Simulation summary

## Ti(HN(CH3)2)(N(CH3)2)N adsorbed on N/Ti-terminated TiN(100)
rev-vdW-DF2 results
nearest surface N distance from adsorbate Ti: 1.97 Å
shortest Ti_ads–Ti_surf distance: 2.77 Å
nearest surface Ti distance from adsorbate N: 1.93 Å
d_max(Ti-N) within the adsorbate: 2.25 Å
d_max(C-N) within the adsorbate: 1.48 Å